First-principles data

With BEEF-vdW, we obtain for the Ag-Al compound AgAl₅ (space group P6̄2m) a near-Fermi-level density of states (DOS, window half-width ≈ 0.2 eV) of 0.425 states/eV per atom.
With r²SCAN+D3(BJ)-ATM, we obtain for Y2ZnGeN4 (space group I-4) a calculated bandgap of 2.60 eV.
Calculations on Ca₂Ba₂IBr₇ (space group Cm) with PET-OMat-S+D3(BJ) (machine-learned potential) yield an atomic volume of 38.3 A^3/atom.
Calculations on Cs₃Br₂Cl (space group Cmcm) with hybrid DFT (HSE06) yield a calculated bandgap of 5.50 eV.
With hybrid DFT (HSE06), we obtain for SrIrNiP₂ (strontium iridium nickel phosphide) (space group I4̄m2) (remark: without LO-TO splitting) a highest Γ-point phonon frequency of 370 1/cm.
With DFT-PBEsol, we obtain for La2PdSi3 (space group Pmm2) (+2% biaxial strain in the (001) plane) an atomic volume of 21.8 A^3/atom.
Calculations on Cd2Zn3O5 (space group Cm) (+1.2% uniaxial strain along [100]) with hybrid DFT (HSE06) yield a minimum optical phonon frequency ω_min at the Γ point (imaginary modes negative) of 64.59 1/cm.
With DFT (r2SCAN), we obtain for SrAl₂C₂ (strontium aluminum carbide) (space group P3̄m1) (biaxial ε_∥ = +0.8%, (0001) plane) a calculated lowest direct band-gap energy E_dir of 1.700 eV.
With DFT (r2SCAN), we obtain for the Y-Cu-Ni compound Y₂CuNi (space group P4/mmm) an ab-plane electron-phonon resistivity at 300 K of 19.08 uOhm cm, a phonon-limited resistivity along the c axis at 300 K of 20.33 uOhm cm, a λ_e-ph of 0.504 and an electronic mean free path ℓ at 300 K of 4.900 nm.
With DFT (r2SCAN), we obtain for Hf₂SSeTe₂ (space group Imm2) a formation energy from the elements of -1.11 eV per atom.
With DD-r²SCANH, we obtain for GaPOS₃ (space group P1) (uniaxial strain ε = -1.2% along [001]) a calculated lowest direct band-gap energy E_dir of 5.039 eV.
With DFT (r2SCAN), we obtain for the Sc-Co-Al compound ScCo₃Al₂ (space group P4/mmm) a near-Fermi-level density of states (DOS, window half-width ≈ 0.2 eV) of 0.398 states/eV per atom.